{"compound": "orthorhombic Ca4PNSe", "space_group": "#63", "method": "r2SCAN", "zz component of the P electric-field-gradient tensor in its principal axis system [×10²¹ V/m²]": -2.85, "EFG asymmetry parameter η at the P site": 0.13, "zz component of the N electric-field-gradient tensor in its principal axis system [×10²¹ V/m²]": 2.14, "EFG asymmetry parameter η at the N site": 0.05, "magnitude of the N quadrupole coupling constant [MHz]": 1.06, "max. NQR freq. (N) [MHz]": 0.807}
{"compound": "tetragonal Co2NiZnC", "space_group": "#123", "method": "r2SCAN", "zz component of the Co electric-field-gradient tensor in its principal axis system [×10²¹ V/m²]": -6.09, "EFG asymmetry parameter η at the Co site": 0.17, "magnitude of the Co quadrupole coupling constant [MHz]": 61.8, "max. NQR freq. (Co) [MHz]": 13.2, "zz component of the Ni electric-field-gradient tensor in its principal axis system [×10²¹ V/m²]": 1.63, "EFG asymmetry parameter η at the Ni site": 0.00}
{"compound": "tetragonal LuFe4Ge2", "space_group": "#136", "method": "r2SCAN", "zz component of the Ge electric-field-gradient tensor in its principal axis system [×10²¹ V/m²]": -2.38, "EFG asymmetry parameter η at the Ge site": 0.22, "magnitude of the Ge quadrupole coupling constant [MHz]": 11.3, "max. NQR freq. (Ge) [MHz]": 1.87}
{"compound": "monoclinic Ba2Co2P2N", "space_group": "#12", "method": "r2SCAN", "zz component of the Ba electric-field-gradient tensor in its principal axis system [×10²¹ V/m²]": 1.43, "EFG asymmetry parameter η at the Ba site": 0.63, "magnitude of the Ba quadrupole coupling constant [MHz]": 8.18, "max. NQR freq. (Ba) [MHz]": 4.35, "zz component of the Co electric-field-gradient tensor in its principal axis system [×10²¹ V/m²]": -4.99, "EFG asymmetry parameter η at the Co site": 0.52}
{"compound": "orthorhombic Sr5Al2F16", "space_group": "#68", "method": "r2SCAN", "zz component of the Al electric-field-gradient tensor in its principal axis system [×10²¹ V/m²]": 0.54, "EFG asymmetry parameter η at the Al site": 0.60, "magnitude of the Al quadrupole coupling constant [MHz]": 1.92, "max. NQR freq. (Al) [MHz]": 0.542}
{"compound": "trigonal Sc3PdZn2", "space_group": "#164", "method": "r2SCAN", "zz component of the Pd electric-field-gradient tensor in its principal axis system [×10²¹ V/m²]": -0.09, "EFG asymmetry parameter η at the Pd site": 0.00, "magnitude of the Pd quadrupole coupling constant [MHz]": 1.48, "max. NQR freq. (Pd) [MHz]": 0.443, "zz component of the Zn electric-field-gradient tensor in its principal axis system [×10²¹ V/m²]": -0.09, "EFG asymmetry parameter η at the Zn site": 0.00}
{"compound": "Fr2Ag2TiS4", "space_group": "P42/mcm", "method": "r²SCAN+rVV10", "zz component of the Fr electric-field-gradient tensor in its principal axis system [×10²¹ V/m²]": -8.28, "EFG asymmetry parameter η at the Fr site": 0.62, "zz component of the Ag electric-field-gradient tensor in its principal axis system [×10²¹ V/m²]": -4.83, "EFG asymmetry parameter η at the Ag site": 0.43, "zz component of the Ti electric-field-gradient tensor in its principal axis system [×10²¹ V/m²]": -1.25, "EFG asymmetry parameter η at the Ti site": 0.00}
{"compound": "tetragonal LaPdSiN", "space_group": "#129", "method": "r2SCAN", "zz component of the La electric-field-gradient tensor in its principal axis system [×10²¹ V/m²]": -11.5, "EFG asymmetry parameter η at the La site": 0.00, "magnitude of the La quadrupole coupling constant [MHz]": 57.2, "max. NQR freq. (La) [MHz]": 12.3, "zz component of the Si electric-field-gradient tensor in its principal axis system [×10²¹ V/m²]": -2.86, "EFG asymmetry parameter η at the Si site": 0.00}
{"compound": "BaAg2Br4", "space_group": "I-42d", "method": "r²SCAN+rVV10", "zz component of the Ag electric-field-gradient tensor in its principal axis system [×10²¹ V/m²]": 7.81, "EFG asymmetry parameter η at the Ag site": 0.35, "zz component of the Ba electric-field-gradient tensor in its principal axis system [×10²¹ V/m²]": 5.25, "EFG asymmetry parameter η at the Ba site": 0.00, "magnitude of the Ba quadrupole coupling constant [MHz]": 30.0, "max. NQR freq. (Ba) [MHz]": 15.0}
{"compound": "tetragonal platinous sulfide", "method": "r2SCAN", "zz component of the S electric-field-gradient tensor in its principal axis system [×10²¹ V/m²]": 2.51, "EFG asymmetry parameter η at the S site": 0.00, "magnitude of the S quadrupole coupling constant [MHz]": 4.22, "max. NQR freq. (S) [MHz]": 2.11}
{"compound": "orthorhombic TeSe", "space_group": "#70", "method": "r²SCAN+rVV10", "zz component of the Te electric-field-gradient tensor in its principal axis system [×10²¹ V/m²]": -97.0, "EFG asymmetry parameter η at the Te site": 0.33, "zz component of the Se electric-field-gradient tensor in its principal axis system [×10²¹ V/m²]": -51.9, "EFG asymmetry parameter η at the Se site": 0.45}
{"compound": "Ca2CrTaO6", "space_group": "I4/m", "method": "r²SCAN+U", "zz component of the Ca electric-field-gradient tensor in its principal axis system [×10²¹ V/m²]": -3.76, "EFG asymmetry parameter η at the Ca site": 0.00, "magnitude of the Ca quadrupole coupling constant [MHz]": 3.71, "max. NQR freq. (Ca) [MHz]": 0.794, "zz component of the Cr electric-field-gradient tensor in its principal axis system [×10²¹ V/m²]": -0.22, "EFG asymmetry parameter η at the Cr site": 0.00}
{"compound": "orthorhombic BaPaS3", "space_group": "#62", "method": "r²SCAN+rVV10", "zz component of the Ba electric-field-gradient tensor in its principal axis system [×10²¹ V/m²]": -4.77, "EFG asymmetry parameter η at the Ba site": 0.05, "magnitude of the Ba quadrupole coupling constant [MHz]": 27.2, "max. NQR freq. (Ba) [MHz]": 13.6}
{"compound": "monoclinic RbFeCrS3", "space_group": "#11", "method": "r2SCAN", "zz component of the Rb electric-field-gradient tensor in its principal axis system [×10²¹ V/m²]": -5.02, "EFG asymmetry parameter η at the Rb site": 0.70, "magnitude of the Rb quadrupole coupling constant [MHz]": 16.2, "max. NQR freq. (Rb) [MHz]": 8.73, "zz component of the Fe electric-field-gradient tensor in its principal axis system [×10²¹ V/m²]": -3.38, "EFG asymmetry parameter η at the Fe site": 0.09}
{"compound": "NaHgPaCl6", "space_group": "P-31c", "method": "r²SCAN+rVV10", "zz component of the Cl electric-field-gradient tensor in its principal axis system [×10²¹ V/m²]": 3.64, "EFG asymmetry parameter η at the Cl site": 0.58, "magnitude of the Cl quadrupole coupling constant [MHz]": 7.20, "max. NQR freq. (Cl) [MHz]": 3.80}
{"compound": "CaScPt2Al", "space_group": "I-4m2", "method": "r2SCAN", "zz component of the Ca electric-field-gradient tensor in its principal axis system [×10²¹ V/m²]": 2.87, "EFG asymmetry parameter η at the Ca site": 0.00, "magnitude of the Ca quadrupole coupling constant [MHz]": 2.83, "max. NQR freq. (Ca) [MHz]": 0.606, "zz component of the Sc electric-field-gradient tensor in its principal axis system [×10²¹ V/m²]": 2.63, "EFG asymmetry parameter η at the Sc site": 0.00}
{"compound": "Ba2Sn3Sb", "space_group": "Fmmm", "method": "r2SCAN", "zz component of the Sb electric-field-gradient tensor in its principal axis system [×10²¹ V/m²]": -25.1, "EFG asymmetry parameter η at the Sb site": 0.05, "magnitude of the Sb quadrupole coupling constant [MHz]": 330, "max. NQR freq. (Sb) [MHz]": 98.8}
{"compound": "orthorhombic NiPd3As2", "space_group": "#72", "method": "r2SCAN", "zz component of the Ni electric-field-gradient tensor in its principal axis system [×10²¹ V/m²]": -1.46, "EFG asymmetry parameter η at the Ni site": 0.87, "magnitude of the Ni quadrupole coupling constant [MHz]": 5.71, "max. NQR freq. (Ni) [MHz]": 3.19, "zz component of the As electric-field-gradient tensor in its principal axis system [×10²¹ V/m²]": -7.49, "EFG asymmetry parameter η at the As site": 0.01}
{"compound": "orthorhombic La2MgGaSe5", "space_group": "#36", "method": "r²SCAN+rVV10", "zz component of the Mg electric-field-gradient tensor in its principal axis system [×10²¹ V/m²]": -0.44, "EFG asymmetry parameter η at the Mg site": 0.97, "magnitude of the Mg quadrupole coupling constant [MHz]": 2.14, "max. NQR freq. (Mg) [MHz]": 0.569, "zz component of the Ga electric-field-gradient tensor in its principal axis system [×10²¹ V/m²]": 5.28, "EFG asymmetry parameter η at the Ga site": 0.38}
{"compound": "monoclinic RbHgAuSe2", "space_group": "#13", "method": "r²SCAN+rVV10", "zz component of the Rb electric-field-gradient tensor in its principal axis system [×10²¹ V/m²]": 2.07, "EFG asymmetry parameter η at the Rb site": 0.32, "magnitude of the Rb quadrupole coupling constant [MHz]": 6.69, "max. NQR freq. (Rb) [MHz]": 3.40, "zz component of the Se electric-field-gradient tensor in its principal axis system [×10²¹ V/m²]": -6.54, "EFG asymmetry parameter η at the Se site": 0.45}
{"compound": "orthorhombic LiBiO2", "space_group": "#72", "method": "r²SCAN+rVV10", "zz component of the Li electric-field-gradient tensor in its principal axis system [×10²¹ V/m²]": -0.156, "EFG asymmetry parameter η at the Li site": 0.21, "magnitude of the Li quadrupole coupling constant [MHz]": 0.151, "max. NQR freq. (Li) [MHz]": 0.076, "zz component of the Bi electric-field-gradient tensor in its principal axis system [×10²¹ V/m²]": -72.0, "EFG asymmetry parameter η at the Bi site": 0.87}
{"compound": "hexagonal V4GaSiN2", "space_group": "#187", "method": "r2SCAN", "zz component of the Ga electric-field-gradient tensor in its principal axis system [×10²¹ V/m²]": -13.6, "EFG asymmetry parameter η at the Ga site": 0.09, "magnitude of the Ga quadrupole coupling constant [MHz]": 56.1, "max. NQR freq. (Ga) [MHz]": 28.1, "zz component of the Si electric-field-gradient tensor in its principal axis system [×10²¹ V/m²]": -7.45, "EFG asymmetry parameter η at the Si site": 0.07}
{"compound": "monoclinic Ba2AuAl2", "space_group": "#15", "method": "r2SCAN", "zz component of the Ba electric-field-gradient tensor in its principal axis system [×10²¹ V/m²]": 12.7, "EFG asymmetry parameter η at the Ba site": 0.74, "magnitude of the Ba quadrupole coupling constant [MHz]": 72.6, "max. NQR freq. (Ba) [MHz]": 39.5, "zz component of the Al electric-field-gradient tensor in its principal axis system [×10²¹ V/m²]": 1.91, "EFG asymmetry parameter η at the Al site": 0.53}
{"compound": "monoclinic C2F4 (tetrafluoroethene)", "space_group": "#14", "method": "r²SCAN+rVV10", "zz component of the C electric-field-gradient tensor in its principal axis system [×10²¹ V/m²]": 4.88, "EFG asymmetry parameter η at the C site": 0.93}